Crystal; System; Functional; Remark; Vertical defect level above the valence band edge of amorphous Al2O3, charge state -1 to -2 [eV]; E_relax after vertical transition (-1 → -2) [eV]; Vertical defect level above the valence band edge of amorphous Al2O3, charge state -2 to -1 [eV]; E_relax after vertical transition (-2 → -1) [eV]; Configuration-coordinate difference ΔQ between the -1 and -2 charge states [amu^½ Å]
O interstitial near the amorphous Al2O3/amorphous SiO2 interface; 5.5 Å into the amorphous Al2O3 from interface 2, bonded to 1 O at charge +2, bonded to 2 Al at charge -2; hybrid DFT (HSE06); "one site in one model; a metastable level; the defect moves or rebonds away from this site; not converged with the cell's size; its depth differs with its charge; this method missed its lab check"; 3.49; 1.64; 0.49; 1.36; 3.2